Simulation summary

Within r2SCAN, rhombohedral yttrium indium selenide YInSe₃ [R3m] is found to have an incompressibility of 28 GPa.
Within r2SCAN, the (112) surface of SrCdGa3 [I-4m2] (remark: on (112), next to Ga) is found to have a r2SCAN activation energy for dissociation of adsorbed H₂ of 0.76 eV, a r²SCAN barrier height Eb for dissociative chemisorption of gaseous H₂ of 0.661 eV and a r2SCAN TS energy for H₂ dissociation relative to the gas-phase molecule and clean surface of 0.66 eV.
Within r2SCAN, cubic ruthenium germanide Ru₃Ge₇(211) surface [Im-3m] is found to have a surface energy of 1.21 J/m2.
Within r2SCAN, tetragonal magnesium titanium silicide MgTi₂Si₂ [P4/mbm] is found to have a G of 71.3 GPa and a Young's modulus E of 178 GPa.